DFT results

Mo2RuNi (No. 47) by MACE-MPA-0 (machine-learned potential) → lowest optical-branch frequency at the BZ center (negative for an imaginary mode) 93.98 cm-1